Calculated properties

Crystal, Symmetry, Case, Theory, Remark, Result
alpha-cristobalite SiO₂ (101) surface carrying 4.9 × 10¹⁴ single silanols/cm², -, "band of the Si-O stretch of O bonded to Hf and Si (mixed with the Hf-O stretch of O bonded to Hf and Si; one mode per cell) at the reacting site before the step O-HfCl3* + MeOH → O-HfCl2(OMe)* + HCl (earlier: HfCl4 binds at O-H and loses Cl as HCl), 1.6 nm² cell", r2SCAN+rVV10, such values missed their lab check in r2SCAN+rVV10, harmonic vibrational frequency 1029 cm⁻¹; harmonic band position after H → D exchange 1031 cm⁻¹
"zinc-blende ZnS(110), with one H2S for each top Zn, a third of them split into SH and H", -, "band of the bend of SH bonded to Hf and Zn (the 4th highest in wavenumber of 4 such; one mode per cell) at the reacting site after the step S-H* + HfCl4 → S-HfCl3* + HCl, 1.2 nm² cell", DFT-PBEsol, "the product may have lower forms; less sure, as it couples to atoms that were held", harmonic vibrational frequency 386 cm⁻¹
bare molybdenum (110) substrate, -, "band of the symmetric Mo-O stretch of O bonded to three Mo (one mode per cell) at the reacting site after the step OH* → O* + H* (earlier: OH is adsorbed alone), 1.1 nm² cell", DFT-PBEsol, such values missed their lab check in r2SCAN+rVV10; the product may have lower forms, harmonic vibrational frequency 541 cm⁻¹
β-Si3N4(0001) with 6.0 NH2 and 6.0 NH per nm², -, "band of the skeletal bend at C bonded to O and Ru (mixed with the skeletal bend at Ru bonded to six C and N; 2 modes per cell) at the reacting site after the step Ru(dmbd)(CO)3 → Ru(dmbd)(CO)2* + CO (dmbd = 2,3-dimethylbutadiene), 1.5 nm² cell", DFT-PBEsol, "such values missed their lab check in r2SCAN+rVV10; the product may have lower forms; less sure, as it couples to atoms that were held", intensity-weighted band centre (harmonic) 454 cm⁻¹
"Ge(100)-(2×1) with 0.5 ML SH and 0.5 ML H (one of each on every dimer, SH all on one side of the row)", -, "gain peak (mostly the S-H stretch of weakly hydrogen-bonded SH bonded to Ge) in the infrared difference spectrum (after less before, reacting groups only, field normal to the surface, 20 cm-1 line width) of the step S-H* + SiMe3(NMe2) → S-SiMe3* + HNMe2, 1.3 nm² cell", r2SCAN+rVV10, the product may have lower forms, harmonic vibrational frequency 2531 cm⁻¹
hydroxylated m-HfO₂(1̄11) (2.3 terminal OH and 2.3 μ-OH per nm²), -, "band of the Mo-O stretch of O bonded to Hf and Mo (one mode per cell) at the reacting site after the step O-MoF5* + H2O → O-MoF4(OH)* + HF (earlier: MoF6 binds at O-H and loses F as HF), 1.3 nm² cell", r2SCAN+rVV10, "such values missed their lab check in r2SCAN+rVV10; other bonds also changed, which the equation doesn't show; the product may have lower forms", harmonic vibrational frequency 912 cm⁻¹; harmonic band position after H → D exchange 912 cm⁻¹
alpha-GaN, -, "Al dopant on a Ga site next to a N self-interstitial, charge 0, C1 symmetry, local vibrational mode: the highest of 6, mainly a stretch of N-N", DFT (r2SCAN), -, harmonic frequency 1242 cm⁻¹; harmonic LVM frequency (defect nitrogen as ¹⁵N instead of ¹⁴N) 1219 cm⁻¹; harmonic vibrational wavenumber after ¹⁴N → ¹⁵N isotopic substitution of one N atom 1.37 Å from the defect's N 1224 cm⁻¹
bixbyite In₂O₃, Ia3̄, "Mg dopant on an In site next to a Si dopant on an In site, charge 0, C1 symmetry, local vibrational mode: the 3rd highest of 6 found about its light atoms", RPBE at r2SCAN's lattice, "its lab check passed, but had no case like this; the structure may be metastable in r2SCAN; further local modes may be missing", harmonic frequency 703 cm⁻¹
zinc-blende SiGe, F-43m, "Sn on Ge's site next to interstitial F, an ordered alloy, charge -1, C3v symmetry, local vibrational mode: the 2nd highest of 3, in a phonon gap", PBEsol at r2SCAN's lattice, "its lab check passed, but had no case like this; may depend on the cell's size and k-points", harmonic frequency 262 cm⁻¹
zinc-blende AlAs, F4̄3m, "O dopant on an As site next to a Si dopant on an Al site, charge 0, C3v symmetry, local vibrational mode: the 2nd highest of 8, mostly of atoms other than the defect's O and Si", RPBE at r2SCAN's lattice, may lie within the host's longitudinal optical band, "harmonic vibrational frequency (64-site supercell, single k-point) 410 cm⁻¹"
α-SnO, P4/nmm, "H at an interstitial site next to H at an interstitial site, charge 0, C4v symmetry, local vibrational mode: the 3rd highest of 3, mainly a rattling of the whole H2 molecule, 2-fold degenerate", RPBE at r2SCAN's lattice, -, harmonic frequency 569 cm⁻¹
4H-SiC, -, "Al dopant on a Si site next to O at an interstitial site, 4H polytype, charge +1, Cs symmetry, local vibrational mode: the 4th highest of 4, an asymmetric Si-O-Al stretch, in a phonon gap", DFT (r2SCAN), "its lab check passed, but had no case like this", harmonic frequency 668 cm⁻¹; harmonic LVM frequency with the defect's ¹⁶O replaced by ¹⁸O 657 cm⁻¹; wavenumber ν̃ in the harmonic approximation (C-13 rather than C-12 at a site 1.97 Å away from the defect's Al) 655 cm⁻¹
"hydroxylated α-Al2O3(0001), with 15.3 bridging OH per nm²", -, "band of the rock of CH2 bonded to C and Si (mixed with the rock of CH3 bonded to C; rock of CH2 bonded to two C; the higher in wavenumber of 2 such; one mode per cell) at the reacting site after the step O-H* + Si(nPr)Cl3 → O-Si(nPr)Cl2* + HCl, 1.4 nm² cell", DFT-PBEsol, such values missed their lab check in r2SCAN+rVV10; the product may have lower forms, harmonic vibrational frequency 775 cm⁻¹
bare ruthenium (0001) substrate, -, "band of the skeletal bend at C bonded to two C and O (mixed with the Cu-O stretch of O bonded to C and Cu; the 3rd highest in wavenumber of 4 such; one mode per cell) at the reacting site after the step Cu(acac)2 → Cu(acac)* + acac*, 1.0 nm² cell", r2SCAN+rVV10, such values missed their lab check in r2SCAN+rVV10; the product may have lower forms, harmonic vibrational frequency 403 cm⁻¹; harmonic band position after H → D exchange 369 cm⁻¹
Si(111)–OH at 100% coverage of the Si atop sites, -, "band of the antisymmetric C-H stretch of CH3 bonded to Si (6 modes per cell) at the reacting site after the step O-H* + SiMe3(NMe2) → O-SiMe3* + HNMe2, 1.2 nm² cell", rev-vdW-DF2, an idealized termination; the product may have lower forms, intensity-weighted band centre (harmonic) 3008 cm⁻¹
wurtzite ZnO, -, "Cu dopant on a Zn site next to a Si dopant on a Zn site, charge +1, C1 symmetry, local vibrational mode: the highest of 6, mainly a stretch of O-Si", HSE06 at r2SCAN's lattice, "its lab check passed, but had no case like this", harmonic frequency 923 cm⁻¹
ordered Hf₀.₅Zr₀.₅O₂, Pc, "La dopant on a Zr site next to a Si dopant on a Hf site, polar orthorhombic phase, Hf and Zr in alternate (001) planes, charge -1, C1 symmetry, local vibrational mode: the highest of 3, mainly a stretch of O-Si", HSE06 at r2SCAN's lattice, "its lab check passed, but had no case like this", harmonic frequency 868 cm⁻¹
cubic GaAs, -, "Si dopant on an As site next to a vacancy on the As sublattice, charge +2, Cs symmetry, local vibrational mode: the highest of 3, mainly a stretch of Ga-Si", PBEsol at r2SCAN's lattice, -, "harmonic vibrational frequency (64-site supercell, single k-point) 413 cm⁻¹"
amorphous InGaZnO₄ surface with 6.9 OH groups per nm², -, "band of the Ga-O stretch of OH bonded to Ga and Ti (one mode per cell) at the reacting site after the step O-H* + TiCl4 → O-TiCl3* + HCl, 1.2 nm² cell", DFT-PBEsol, "such values missed their lab check in r2SCAN+rVV10; one small patch, and a learned potential made the glass; the product may have lower forms", harmonic vibrational frequency 473 cm⁻¹
MgO, Fm-3m, "N on O's site next to interstitial H, charge +1, Cs but nearly C3v symmetry, local vibrational mode: the 3rd highest of 3, a bend or wag of H across its bond to N", HSE06 at r2SCAN's lattice, -, harmonic frequency 970 cm⁻¹
bare AlN(10-10), -, "band of the antisymmetric Al-N stretch of N bonded to three Al and Si (mixed with the Si-C stretch of CH3 bonded to Al and Si; the lower in wavenumber of 2 such; one mode per cell) at the reacting site after the step SiMe3(NMe2) → SiMe3* + NMe2*, 0.9 nm² cell", DFT-PBEsol, the product may have lower forms, harmonic vibrational frequency 591 cm⁻¹
"TiN(111) terminated by a full O layer in the next N positions, with H bound to one O in three", -, "band of the bend of OH bonded to three Ti (2 modes per cell) at the reacting site before the step O-H* + SiMe3(NMe2) → O-SiMe3* + HNMe2, 0.9 nm² cell", r2SCAN+rVV10, such values missed their lab check in r2SCAN+rVV10; an idealized termination, intensity-weighted band centre (harmonic) 624 cm⁻¹; harmonic band position after H → D exchange 485 cm⁻¹
zinc-blende ZnSe, F-43m, "N on Se's site next to a vacancy of Se, charge +1, Cs symmetry, local vibrational mode: the 4th highest of 4, mostly of atoms other than the defect's N", DFT (r2SCAN), the structure may be metastable in r2SCAN, harmonic frequency 267 cm⁻¹
cubic Sc₂O₃, -, "vacancy on the Sc sublattice next to H at an interstitial site, charge -2, C1 symmetry, local vibrational mode: the 3rd highest of 3, a bend or wag of H across its bond to O", DFT (r2SCAN), -, harmonic frequency 755 cm⁻¹; harmonic vibrational frequency with ¹⁸O substituted for ¹⁶O at an O site 0.98 Å from the defect H atom 752 cm⁻¹